Calculated properties

Crystal & Space group & Functional & EFG tensor eigenvalue V$_{zz}$ for Au [×10²¹ V/m²] & Gold electric field gradient (EFG) asymmetry parameter & Absolute value of the nuclear quadrupole coupling constant of gold [MHz] & Au NQR frequency ν$_{NQR}$ (highest line) [MHz] \\
\hline
rhombohedral Ca$_{4}$Au$_{2}$Ge & R-3m & DFT-r2SCAN & -2.69 & 0.00 & 35.5 & 17.8 \\